When the (001) facet of Bi<sub>3</sub>GaO<sub>6</sub> (bismuth gallium oxide) (P2<sub>1</sub>/c, no. 14) (4.1 Å film) is calculated with DFT-LDA (remark: doubtful: it includes the strain energy of another functional's geometry), the surface energy σ is 1.45 J m-2. We ran BEEF-vdW on the (110) surface of Ti4TaRu3Al2 (P4mm) (8.5 Å film) (remark: doubtful: it includes the strain energy of another functional's geometry) and found that its surface energy σ is 2.03 J m-2. We ran DFT (PBEsol) on the (100) facet of intermetallic PtZn<sub>3</sub> (I4/mmm, no. 139) (5.7 Å film) and found that its surface energy σ is 1.41 J m-2. We ran DFT (PBEsol) on the (100) facet of intermetallic V<sub>5</sub>Au (Cmmm, no. 65) (4.4 Å film) and found that its surface energy σ is 2.45 J m-2. When the (100) facet of BaVAs<sub>2</sub>O<sub>8</sub> (C2/m, no. 12) (4.1 Å film) is calculated with vdW-DF2 (remark: doubtful: it includes the strain energy of another functional's geometry), the surface energy σ is 1.03 J m-2. When the (100) facet of intermetallic FePt<sub>8</sub> (I4/mmm, no. 139) (8.3 Å film) is calculated with MACE-MPA-0 (machine-learned potential), the surface energy σ is 2.10 J m-2. We ran DFT-LDA on the (100) facet of barite (BaSO<sub>4</sub>) (8.8 Å film) (remark: doubtful: it includes the strain energy of another functional's geometry) and found that its surface energy σ is 0.70 J m-2. We ran HSEsol on the (001) surface of NiSbTe (P213) (12.5 Å film) (remark: doubtful: it includes the strain energy of another functional's geometry) and found that its surface energy σ is 0.56 J m-2. When the (110) surface of MgGeN2 (I-42d) (8.3 Å film) is calculated with rMS-RPBEl (remark: doubtful: it includes the strain energy of another functional's geometry), the surface energy σ is 1.67 J m-2. When the (101) surface of MgTi (P4/nmm) (13.7 Å film) is calculated with r2SCAN+rVV10, the surface energy σ is 1.61 J m-2. We ran r2SCAN meta-GGA on the (11-20) facet of intermetallic NiAgCu<sub>5</sub> (R3m, no. 160) (5.2 Å film) and found that its surface energy σ is 1.61 J m-2. We ran SevenNet-0 (machine-learned potential) on the (100) facet of intermetallic TaNb<sub>6</sub>Mo<sub>2</sub> (C2/m, no. 12) (19.5 Å film) and found that its surface energy σ is 2.72 J m-2.